Computed values

formula, system, functional, remark, binding-energy shift ΔEB of the N 1s level from that of N bound to 2 H and one N in gaseous N2H4 after addition of the adsorbate-free surface's work function φ [eV]
bare RuAl(110), "N atom (bonded to 2 H and N, and to Ru of the surface; one of 2 alike) of intact adsorbed N2H4, coverage 1.00 per nm²", PBEsol ΔSCF on r2SCAN+rVV10 geometries, not checked against measurements, -0.02